At the r²SCAN on r²SCAN+rVV10 geometries level, a C atom (in C4H10Ga; bonded to 3 H and C; one of 2 alike) of the adsorbed product of the step O-H* + GaEt3 → O-GaEt2* + C2H6 on SnO2(110) (rutile), hydroxylated, with 4.7 terminal OH/nm² and 4.7 bridging OH/nm² (areal coverage of 0.78 per square nanometer) (remark: the product may have lower forms) shows a C Bader charge (ground state) of 0.03 e, a final-state Bader charge of C, including the core-hole charge of -1.07 e, a gain in QTAIM electron population of the adsorbate due to the core hole (exaggerates the charge transfer) of 0.10 and a full span of initial-state C 1s XPS shifts within the set of like atoms (highest − lowest) of 0.24 eV.

According to HSE06, an Y-for-Ge substitution (YGe) in argutite (germanium oxide) (charge 0, spin 1/2, about Cs symmetry, nucleus: Ge with 6 O at 1.88 to 1.91 Å, 4.28 Å from the atom with the most spin, mean of 2 alike) (remark: the isotropic part lacks core polarization) has a ⁷³Ge A-tensor principal component with the smallest absolute value of 1.15 MHz, a ⁷³Ge A-tensor principal component (second largest in magnitude) of 1.44 MHz and a largest-magnitude principal value of the ⁷³Ge hyperfine tensor of 1.45 MHz.